Computed values

compound	case	functional	remark	nuclear quadrupole interaction constant C_Q(¹¹⁵In) [MHz]
amorphous InGaZnO4 of low density (4.75 g/cm³)	In atom (bonded to 5 O at 1.99 to 2.37 Å), defect-free, quenched sample 4	LAK on r2SCAN geometries	such values missed their lab check, which had only other elements; a learned potential made the glass	-240